Calculated properties

Crystal & Space group & Case & Functional & Remark & Result \\
\hline
BaAlBO3F2 & P-62c & -0.75% uniaxial strain along [0001] & DFT (r2SCAN) & - & CBM effective mass 0.46 m_0 \\
ZrWNi & Imma & no spin & DFT (r2SCAN) & - & mean atomic volume 16.2 A^3/atom \\
In$_2$Al$_5$As$_7$ & I-4m2 & - & PET-MAD-S 1.6 (machine-learned potential) & without LO-TO splitting & highest-frequency Γ mode without LO–TO splitting 384 cm⁻¹ \\
Pt2Re2SeTe7 & P3m1 & - & r2SCAN+rVV10 & - & formation energy 0.03 eV atom⁻¹ \\